| compound | symmetry | system | theory | remark | result |
|---|---|---|---|---|---|
| zinc-blende AlP | F-43m | Sn on Al's site, charge +1, no free-carrier scattering, 1e20 defects/cm³ | HSE06 (partly with r2SCAN force constants) + T-matrix and Boltzmann transport | the same calculation in r2SCAN missed its lab check on dopants that give free carriers; the defect's scattering is probably a little low | lattice thermal conductivity at 300 K (free paths limited by boundaries to 20 nm) 11.2 W/(m K); lattice thermal conductivity at 300 K (free paths limited by boundaries to 100 nm) 21.8 W/(m K); lattice thermal conductivity at 300 K (free paths limited by boundaries to 1000 nm) 33.2 W/(m K) |
| wurtzite AlN | P6_3mc, no. 186 | Ce substituting for Al | DD-RSH-CAM | - | distance from the Ce atom to its nearest neighbour, N (charge +1) 2.14 Å; displacement of the Ce atom from the lattice site (charge +1) 0.06 Å; distance from the Ce atom to its nearest neighbour, N (charge 0) 2.24 Å; displacement of the Ce atom from the lattice site (charge 0) 0.01 Å |
| decomposition of surface-bound CCHCH2CCCH2CH2CHO to surface-bound CCHCH2CCCH2CH2CO and hydrogen adatom on Ru(0001) | - | - | rev-vdW-DF2 | - | C-H distance in the transition state (breaking bond) 1.55 Å; magnitude of the transition state's imaginary frequency (rigid slab) 608 cm-1; net Bader charge on the adsorbate in the transition state -1.61 e; zero-point correction to the forward barrier -0.17 eV |
| pristine NiSi(010) in the Pnma setting with b as the smallest lattice parameter | - | F atom (bonded to Si of the surface) of reacted SiMe3F (split into C3H9Si (on Si) and F (on Si)), surface coverage 0.89 nm⁻² | r2SCAN ΔSCF on r2SCAN+rVV10 geometries | not checked against measurements; the thin slab distorts; the surface is metastable, as it has a lower form; other products may be lower | core-level F 1s binding-energy shift (relative to F bonded to Si in gaseous SiMe3F, after adding the adsorbate-free surface's work function) -1.99 eV; initial-state part of the F 1s shift (relative to F bonded to Si in gaseous SiMe3F, after adding the adsorbate-free surface's work function) 0.96 eV; final-state (screening) part of the F 1s shift (relative to F bonded to Si in gaseous SiMe3F, after adding the adsorbate-free surface's work function) -2.95 eV |